Simulation summary

Ti<sub>2</sub>AlC (#194), point defect Rh<sub>i</sub>
functional: r²SCAN
atomic magnetic moment of rhodium: 0 Bohr magnetons
V<sub>rel</sub>: 9.5 Å^3
shortest Rh-Al interatomic distance: 2.31 Å
shortest Rh-Ti interatomic distance: 2.60 Å